DFT results

When Ga3Mo4Y2C3 (C2/c) is calculated with r2SCAN meta-GGA, the states at the Fermi level per eV per atom of its element (Y 4d) is 0.37, the states at the Fermi level per eV per atom of its element (Mo 4d) is 0.80, the states at the Fermi level per eV per atom of its element (Ga 4s) is 0.020, the states at the Fermi level per eV per atom of its element (Ga 4p) is 0.18 and the states at the Fermi level per eV per atom of its element (C 2p) is 0.078.

When Ba6As2IBr3 (C2/m) is calculated with r²SCAN+rVV10, the states at the Fermi level per eV per atom of its element (Ba 5d) is 0.64, the states at the Fermi level per eV per atom of its element (As 4s) is 0.001, the states at the Fermi level per eV per atom of its element (As 4p) is 0.052, the states at the Fermi level per eV per atom of its element (I 5p) is 0.028 and the states at the Fermi level per eV per atom of its element (Br 4p) is 0.024.

When CuNiY (Pmma) is calculated with r2SCAN meta-GGA, the states at the Fermi level per eV per atom of its element (Y 4d) is 0.81, the states at the Fermi level per eV per atom of its element (Ni 3d) is 0.54 and the states at the Fermi level per eV per atom of its element (Cu 3d) is 0.090.

When Sn3Y5S (P6_3/mcm) is calculated with r2SCAN meta-GGA, the states at the Fermi level per eV per atom of its element (Y 4d) is 0.74, the states at the Fermi level per eV per atom of its element (Sn 5s) is 0.005, the states at the Fermi level per eV per atom of its element (Sn 5p) is 0.057 and the states at the Fermi level per eV per atom of its element (S 3p) is 0.042.